We ran r2SCAN on an O atom (bonded to 2 In, 1 Ga and 1 Zn; 2.70 Å from the defect) at an O vacancy holding two H (charge 0; as two H on metals; the missing O was bonded to 2 In and 1 Ga; nearest metals Ga at 1.8 Å, In at 2.3 Å, In at 2.4 Å, Ga at 3.2 Å and Ga at 3.4 Å) in amorphous InGaZnO4 of low density (5.24 g/cm³) (remark: not checked against measurements; a learned potential made the glass; with the core hole its sign may differ) and found that its initial-state ΔBE(O 1s) vs. the O mean in the defect-free film is 0.15 eV and its initial-state O 1s core-level shift (CLS) from the same atom's binding energy in the pristine structure is -0.33 eV.